Computed values

We ran HSE06+D3(BJ) on monoclinic H2SO4 (C2/c) (at 6 GPa) and found that its lowest optical phonon at the zone centre (negative if imaginary) is 51.24 cm⁻¹.
When hexagonal BiTeF (P63mc) (+1% biaxial strain in the (0001) plane) is calculated with PET-MAD-S 1.6 (machine-learned potential), the lowest optical phonon at the zone centre (negative if imaginary) is 12.44 cm⁻¹.
When cubic K2CsP (Fm-3m) is calculated with PET-MAD-S 1.6 (machine-learned potential), the lowest optical phonon at the zone centre (negative if imaginary) is 76.85 cm⁻¹.
When orthorhombic Cu5Au3 (Cmmm) (at 6 GPa) is calculated with r2SCAN meta-GGA, the lowest optical phonon at the zone centre (negative if imaginary) is 64.60 cm⁻¹.
We ran r2SCAN meta-GGA on orthorhombic V5Si (Cmmm) (at 1.5 GPa) and found that its lowest optical phonon at the zone centre (negative if imaginary) is 146.2 cm⁻¹.
We ran optB88-vdW on PdGeSi (I4mm) and found that its lowest optical phonon at the zone centre (negative if imaginary) is -39.15 cm⁻¹.
We ran EAM (force field) on tetragonal Ni2PtW (I-4m2) and found that its lowest optical phonon at the zone centre (negative if imaginary) is 117.6 cm⁻¹.
We ran rVV10 on monoclinic GaLa2SbTe6 (Cm) (on the lattice of La2InSbTe6) and found that its lowest optical phonon at the zone centre (negative if imaginary) is 12.86 cm⁻¹.